First-principles data

r2SCAN predicts that the (100) surface of C15 NbCo2 (space group Fd-3m) (ending in Nb over 2 Co and, on the other side, ending in 2 Co over Nb) has a mean surface energy γ of 2.77 J/m² and a directionally averaged mean tensile surface stress f of 2.0 N/m.
r2SCAN+U predicts that a random solid solution of Ti0.5V3.5O7 (space group P1, No. 1) has a formation energy of -2.62 eV/atom.